Calculated properties

CaGe2S4 (#62)
functional: r²SCAN + SOC
valence spin splitting: 0.00 meV
valence spin splitting coefficient α: 0.00 eV Å
conduction spin splitting: 0.00 meV
conduction spin splitting coefficient α: 0.00 eV Å

C7H14N4O5S (#1)
functional: r²SCAN + SOC
valence spin splitting: 0.00 meV
conduction spin splitting: 0.00 meV

Ba6As3P (#14)
functional: r²SCAN + SOC
valence spin splitting: 0.00 meV
valence spin splitting coefficient α: 0.00 eV Å
conduction spin splitting: 0.00 meV
conduction spin splitting coefficient α: 0.00 eV Å

C8H7CdFO6 (P-1)
functional: r²SCAN + SOC
valence spin splitting: 0.00 meV
valence spin splitting coefficient α: 0.00 eV Å
conduction spin splitting: 0.00 meV
conduction spin splitting coefficient α: 0.00 eV Å

TlAgMgF6 (P42nm)
functional: r²SCAN + SOC
valence spin splitting: 9 meV
valence spin splitting coefficient α: 0.12 eV Å
conduction spin splitting: 0.00 meV

cesium strontium iridium hydride (CsSrIrH6) (#149)
functional: r²SCAN + SOC
valence spin splitting: 43 meV
valence spin splitting coefficient α: 0.13 eV Å
conduction spin splitting: 0.00 meV

K4IBr3 (#221)
functional: r²SCAN + SOC
valence spin splitting: 0.00 meV
valence spin splitting coefficient α: 0.00 eV Å
conduction spin splitting: 0.00 meV
conduction spin splitting coefficient α: 0.00 eV Å

potassium sodium vanadium sulfide (K2NaVS4) (#31)
functional: r²SCAN + SOC
valence spin splitting: 0.00 meV
conduction spin splitting: 0.00 meV

calcium magnesium sulfide (CaMgS2) (#63)
functional: r²SCAN + SOC
valence spin splitting: 0.00 meV
valence spin splitting coefficient α: 0.00 eV Å
conduction spin splitting: 0.00 meV
conduction spin splitting coefficient α: 0.00 eV Å

KCuSe (P63/mmc)
functional: r²SCAN + SOC
valence spin splitting: 0.00 meV
valence spin splitting coefficient α: 0.00 eV Å
conduction spin splitting: 0.00 meV
conduction spin splitting coefficient α: 0.00 eV Å

barium bismuth gallium oxide (BaBi2Ga2O7) (#5)
functional: r²SCAN + SOC
valence spin splitting: 25 meV
valence spin splitting coefficient α: 0.13 eV Å
conduction spin splitting: 10 meV

SrO3 (Aea2)
functional: r²SCAN + SOC
valence spin splitting: 0.00 meV
conduction spin splitting: 0.00 meV

potassium thallium gallium iodide (KTlGa2I4) (#10)
functional: r²SCAN + SOC
valence spin splitting: 0.00 meV
valence spin splitting coefficient α: 0.00 eV Å
conduction spin splitting: 0.00 meV
conduction spin splitting coefficient α: 0.00 eV Å

C15H18F2O4 (#4)
functional: r²SCAN + SOC
valence spin splitting: 0.00 meV
conduction spin splitting: 0.00 meV

strontium copper nitride (Sr5Cu2N4) (#130)
functional: r²SCAN + SOC
valence spin splitting: 0.00 meV
valence spin splitting coefficient α: 0.00 eV Å
conduction spin splitting: 0.00 meV
conduction spin splitting coefficient α: 0.00 eV Å

Na2PtF6 (P321)
functional: r²SCAN + SOC
valence spin splitting: 13 meV
conduction spin splitting: 0.00 meV

Lu2NBr3 (#12)
functional: r²SCAN + SOC
valence spin splitting: 0.00 meV
valence spin splitting coefficient α: 0.00 eV Å
conduction spin splitting: 0.00 meV
conduction spin splitting coefficient α: 0.00 eV Å

CsB3O3F2(OH)2 (#14)
functional: r²SCAN + SOC
valence spin splitting: 0.00 meV
valence spin splitting coefficient α: 0.00 eV Å
conduction spin splitting: 0.00 meV
conduction spin splitting coefficient α: 0.00 eV Å

PbCdTeO6 (#163)
functional: r²SCAN + SOC
valence spin splitting: 0.00 meV
valence spin splitting coefficient α: 0.00 eV Å
conduction spin splitting: 0.00 meV
conduction spin splitting coefficient α: 0.00 eV Å

cesium lead chloride (Cs2PbCl4) (#139)
functional: r²SCAN + SOC
valence spin splitting: 0.00 meV
valence spin splitting coefficient α: 0.00 eV Å
conduction spin splitting: 0.00 meV
conduction spin splitting coefficient α: 0.00 eV Å

CaCu2SiS4 (#121)
functional: r²SCAN + SOC
valence spin splitting: 5 meV
valence spin splitting coefficient α: 0.16 eV Å
conduction spin splitting: 0.00 meV

LiBr·H2O (#63)
functional: r²SCAN + SOC
valence spin splitting: 0.00 meV
valence spin splitting coefficient α: 0.00 eV Å
conduction spin splitting: 0.00 meV
conduction spin splitting coefficient α: 0.00 eV Å

lithium copper zirconium selenide (LiCuZrSe3) (#11)
functional: r²SCAN + SOC
valence spin splitting: 0.00 meV
valence spin splitting coefficient α: 0.00 eV Å
conduction spin splitting: 0.00 meV
conduction spin splitting coefficient α: 0.00 eV Å

ZnTeF6 (R-3)
functional: r²SCAN + SOC
valence spin splitting: 0.00 meV
valence spin splitting coefficient α: 0.00 eV Å
conduction spin splitting: 0.00 meV
conduction spin splitting coefficient α: 0.00 eV Å

Sr2CuInO3S (#129)
functional: r²SCAN + SOC
valence spin splitting: 0.00 meV
valence spin splitting coefficient α: 0.00 eV Å
conduction spin splitting: 0.00 meV
conduction spin splitting coefficient α: 0.00 eV Å

RbPF6 (R-3m)
functional: r²SCAN + SOC
valence spin splitting: 0.00 meV
valence spin splitting coefficient α: 0.00 eV Å
conduction spin splitting: 0.00 meV
conduction spin splitting coefficient α: 0.00 eV Å

CeThN2Te (I4mm)
functional: r²SCAN + SOC
valence spin splitting: 0.00 meV
valence spin splitting coefficient α: 0.11 eV Å
conduction spin splitting: 110 meV

BaAgAuF6 (C2)
functional: r²SCAN + SOC
valence spin splitting: 0.00 meV
conduction spin splitting: 6 meV

ScSeBr (#59)
functional: r²SCAN + SOC
valence spin splitting: 0.00 meV
valence spin splitting coefficient α: 0.00 eV Å
conduction spin splitting: 0.00 meV
conduction spin splitting coefficient α: 0.00 eV Å

cesium indium tin bromide (CsInSnBr4) (#107)
functional: r²SCAN + SOC
valence spin splitting: 11 meV
conduction spin splitting: 17 meV
conduction spin splitting coefficient α: 0.69 eV Å

C9H16N2O3 (P-1)
functional: r²SCAN + SOC
valence spin splitting: 0.00 meV
valence spin splitting coefficient α: 0.00 eV Å
conduction spin splitting: 0.00 meV
conduction spin splitting coefficient α: 0.00 eV Å

thallium indium protactinium fluoride (Tl2InPaF8) (#119)
functional: r²SCAN + SOC
valence spin splitting: 4 meV
conduction spin splitting: 0.00 meV